DFT results

At the r2SCAN+rVV10 level, C20H25NO5 (No. 1) shows a mean electron mass of 6.10 m_e.